Simulation summary

Formula; System; Method; Remark; Result
the reaction HCOOH* → HCO* + OH* on Ru(10-15) precovered with 1.2 dmbd per nm²; 1.69 nm² cell, dmbd: 2,3-dimethylbutadiene; harmonic transition-state theory on optB88-vdW//rev-vdW-DF2; "the same calculation in rev-vdW-DF2 missed its lab check on clean surfaces' barriers; an adsorbed state may be short-lived"; "200 °C forward rate constant, log10(k/s⁻¹) 10.0; 300 °C forward rate constant, log10(k/s⁻¹) 10.6; 400 °C forward rate constant, log10(k/s⁻¹) 11.0"
Si2H6* → SiH3SiH2* + H* on Co/Si-terminated CoSi(100) with 2.6 acac per nm²; 1.56 nm² cell, acac: acetylacetonate; harmonic transition-state theory on r2SCAN+rVV10//rev-vdW-DF2; "the same calculation in rev-vdW-DF2 missed its lab check on clean surfaces' barriers; the surface itself rearranges; the layer rearranges into a higher form than its reference, and a lower one may exist; it may split as it lands; the slab's lower magnetic state isn't used"; "200 °C forward rate constant, log10(k/s⁻¹) 12.3; 300 °C forward rate constant, log10(k/s⁻¹) 12.4; 400 °C forward rate constant, log10(k/s⁻¹) 12.5"
reaction ZrCp2Cl* → ZrCpCl* + (Cp)* on Si-terminated ZrSi2(021) (axes c < a < b); -; harmonic transition-state theory on r2SCAN+rVV10//rev-vdW-DF2; "the same calculation in rev-vdW-DF2 missed its lab check on barriers; DFT didn't follow the whole path"; "200 °C forward rate constant, log10(k/s⁻¹) 1.8; 300 °C forward rate constant, log10(k/s⁻¹) 3.9; 400 °C forward rate constant, log10(k/s⁻¹) 5.3; log10(k_rev/s⁻¹) at 300 °C, per site at unit coverages -1.2"
reaction SiHCl3* → SiHCl2* + Cl* on Si-terminated IrSi(011) (axes b < a < c) precovered with 2.5 CH2CHCH2 per nm²; surface cell area 1.57 nm²; harmonic transition-state theory on RPBE//rev-vdW-DF2; "the barrier may be too high, as the path starts above the reactants' lowest state; the layer rearranges into a higher form than its reference, and a lower one may exist; the saddle is mainly another motion than the bond's breaking; further bonds break past the saddle; the reactant is unbound in this method, so this means little"; "200 °C forward rate constant, log10(k/s⁻¹) -1.0; 300 °C forward rate constant, log10(k/s⁻¹) 1.3; 400 °C forward rate constant, log10(k/s⁻¹) 2.9"
surface reaction RuF5* + Al* ⟶ RuF4* + AlF* over Al-terminated RuAl(100) with 14.9 nm⁻² of preadsorbed Al; surface cell area 1.07 nm²; harmonic transition-state theory on r2SCAN+rVV10//rev-vdW-DF2; "the same calculation in rev-vdW-DF2 missed its lab check on clean surfaces' barriers; the surface itself rearranges; it may split as it lands; the layer is metastable; the barrier may be too low, as DFT didn't follow the whole path; may be too fast, as any rise to the separated fragments isn't counted; further bonds break past the saddle"; "log10 of the site-normalized forward rate constant in s⁻¹ at unit coverages, 200 °C 6.7; log10 of the site-normalized forward rate constant in s⁻¹ at unit coverages, 300 °C 7.9; log10 of the site-normalized forward rate constant in s⁻¹ at unit coverages, 400 °C 8.8"
the reaction Ir(acac)3* → Ir(CH3C(O)CC(CH3)O)(acac)2* + H* on Ir(211) precovered with 5.5 CO per nm²; 1.82 nm² cell, acac: acetylacetonate; harmonic transition-state theory on r2SCAN+rVV10//rev-vdW-DF2; "the same calculation in rev-vdW-DF2 missed its lab check on clean surfaces' barriers; may be too fast, as any rise to the separated fragments isn't counted"; "200 °C forward rate constant, log10(k/s⁻¹) 10.6; 300 °C forward rate constant, log10(k/s⁻¹) 11.1; 400 °C forward rate constant, log10(k/s⁻¹) 11.4"
NHN* → N2* + H* on Rh(100); -; harmonic transition-state theory on rev-vdW-DF2; this method missed its lab check on barriers; "200 °C forward rate constant, log10(k/s⁻¹) 6.1; 300 °C forward rate constant, log10(k/s⁻¹) 7.4; 400 °C forward rate constant, log10(k/s⁻¹) 8.4; log10(k_rev/s⁻¹) at 300 °C, per site at unit coverages 2.9"
reaction Ni(CH2CHCH2)(Cp)* → Ni(cyclo[CCHCHCHCH])(CH2CHCH2)* + H* on Ni/Si-terminated NiSi(010) (axes b < a < c); -; harmonic transition-state theory on rev-vdW-DF2; "this method missed its lab check on barriers; the barrier may be far too high, as the path may not begin at the reactant's lowest pose"; "200 °C forward rate constant, log10(k/s⁻¹) 1.2; 300 °C forward rate constant, log10(k/s⁻¹) 3.3; 400 °C forward rate constant, log10(k/s⁻¹) 4.8; log10 of the reaction probability per gas-surface collision at 300 °C 0.0"
CHCHCHCHCO* → CCHCHCHCO* + H* on Pt(111); -; harmonic transition-state theory on RPBE//rev-vdW-DF2; -; "200 °C forward rate constant, log10(k/s⁻¹) 7.3; 300 °C forward rate constant, log10(k/s⁻¹) 8.3; 400 °C forward rate constant, log10(k/s⁻¹) 9.1; log10(k_rev/s⁻¹) at 300 °C, per site at unit coverages 7.2"
SiHBr3* → SiHBr2* + Br* on W(110); -; harmonic transition-state theory on RPBE//rev-vdW-DF2; "it probably has a faster way to split; the reactant is unbound in this method, so this means little"; "200 °C forward rate constant, log10(k/s⁻¹) 12.2; 300 °C forward rate constant, log10(k/s⁻¹) 12.3; 400 °C forward rate constant, log10(k/s⁻¹) 12.4"
reaction AlH3(N(CH3)3)* → AlH3* + N(CH3)3* on Al/Ni-terminated NiAl(110) precovered with 3.7 (Cp) per nm²; surface cell area 1.64 nm²; harmonic transition-state theory on r2SCAN+rVV10//rev-vdW-DF2; "the same calculation in rev-vdW-DF2 missed its lab check on clean surfaces' barriers; the layer rearranges into a higher form than its reference, and a lower one may exist; only an estimate, as no saddle converged; may be too fast, as any rise to the separated fragments isn't counted"; "200 °C forward rate constant, log10(k/s⁻¹) 5.0; 300 °C forward rate constant, log10(k/s⁻¹) 6.6; 400 °C forward rate constant, log10(k/s⁻¹) 7.8"
CH3OH* decomposition to CH3O* and H* on the (321) face of molybdenum carrying 1.8 acetylacetonate groups per square nanometer; 1.67 nm² cell, acac: acetylacetonate; harmonic transition-state theory on rev-vdW-DF2; "this method missed its lab check on clean surfaces' barriers; the layer has a lower arrangement that the search missed"; "200 °C forward rate constant, log10(k/s⁻¹) 11.0; 300 °C forward rate constant, log10(k/s⁻¹) 11.3; 400 °C forward rate constant, log10(k/s⁻¹) 11.6; log10(k_rev/s⁻¹) at 300 °C, per site at unit coverages -5.7"